DFT results

interfacial N in the Ir(111)/bcc-Ta(110) coincidence-lattice supercell, one solute atom per 0.77 nm², matched at 6:5 surface cells, rotated by 19.5°, Ta strained by 0.8% and -1.3% / r²SCAN (remark: not checked against measurements; an idealized interface, with no sites tried inside the Ta; the conductor would break within itself first) / free-surface segregation energy from an interstitial site in bulk Ir (negative if bound) (solute on the Ta fracture surface): -6.09 eV
interfacial B in the Ir(111)/Ta-TaN(0001) coincidence interface (Ta-terminated TaN, WC structure type), one solute atom per 1.02 nm², matched at 16:13 surface cells, rotated by 13.9°, TaN strained by 2.7% and 2.7% / r²SCAN (remark: not checked against measurements; an idealized interface, with no sites tried inside the TaN; the host has moments that may be an artifact; the conductor would break within itself first) / interstitial-solute segregation energy to the Ir fracture surface from bulk iridium (negative for favorable segregation): -1.37 eV